With DFT (PBEsol), we obtain for lithium tantalum oxide (LiTaO3) in R3c (structure type LiNbO3, equal biaxial tensile strain parallel to (11-20), stress-free along the normal) (remark: not checked against measurements; the structure may change to another form before the highest stress; in r2SCAN an instability sets in before the peak) a first-peak true stress of the perfect crystal in biaxial tension of 16.4 GPa and a biaxial ε_eng at σ_peak of 15 %.